DFT-r2SCAN gives an O atom (bonded to 1 In and 2 Ga; 2.88 Å from the defect) at an O vacancy holding one H (charge -1; as H on metal; the missing O was bonded to 2 In and 1 Ga; nearest metals Ga at 1.7 Å, In at 1.8 Å, In at 2.2 Å, Ga at 3.3 Å and Zn at 3.5 Å) in a-InGaZnO4 obtained at a quenching rate of 3 K ps⁻¹ (remark: not checked against measurements; a learned potential made the glass; it may ionize in a larger cell; metals trap two of the electrons, and in HSE06 such forms are almost never as stable as charge +1; without the cell's charged background, about 0.2 eV higher per unit of positive charge; with the core hole its sign may differ) an O 1s BE shift (initial state only) vs. mean O BE of the defect-free film of -0.62 eV and a defect-induced initial-state shift in the O 1s binding energy of the same atom of -0.18 eV.

DFT-r2SCAN gives an O atom (bonded to 3 In; 2.92 Å from the defect) (the lower in shift of 2 such) at interstitial H (charge -1; as H on metal; nearest metals In at 1.8 Å, In at 2.6 Å, In at 2.7 Å, In at 3.0 Å and In at 3.1 Å) in amorphous In-Zn-O with In:Zn = 5:1 (remark: not checked against measurements; a learned potential made the glass; usually not the lowest form at this charge; without the cell's charged background, about 0.2 eV higher per unit of positive charge; with the core hole its sign may differ) an O 1s BE shift (initial state only) vs. mean O BE of the defect-free film of -0.58 eV and a defect-induced initial-state shift in the O 1s binding energy of the same atom of -0.23 eV.

DFT-r2SCAN predicts that an O atom (bonded to 3 In and 1 Zn; 3.28 Å from the defect) at an O vacancy holding one H (charge +1; as H on metal; the missing O was bonded to 3 In; nearest metals In at 2.0 Å, In at 2.1 Å, In at 2.2 Å, In at 3.2 Å and Ga at 3.6 Å) in amorphous InGaZnO_x (In/Ga/Zn molar ratio 3/1/1) (remark: not checked against measurements; a learned potential made the glass; without the cell's charged background, about 0.2 eV higher per unit of positive charge; with the core hole its sign may differ) has an O 1s BE shift (initial state only) vs. mean O BE of the defect-free film of 0.52 eV and a defect-induced initial-state shift in the O 1s binding energy of the same atom of 0.05 eV.

DFT-r2SCAN predicts that an O atom (bonded to 2 In and 1 Zn; 3.29 Å from the defect) at an O vacancy holding one H (charge +1; as H on metal; the missing O was bonded to 1 In, 1 Ga and 2 Zn; nearest metals Ga at 1.8 Å, Zn at 2.0 Å, In at 2.1 Å, Zn at 2.7 Å and Zn at 3.0 Å) in amorphous InGaZnO_x (In/Ga/Zn molar ratio 5/1/6) (remark: not checked against measurements; a learned potential made the glass; without the cell's charged background, about 0.2 eV higher per unit of positive charge; with the core hole its sign may differ) has an O 1s BE shift (initial state only) vs. mean O BE of the defect-free film of -0.19 eV and a defect-induced initial-state shift in the O 1s binding energy of the same atom of -0.03 eV.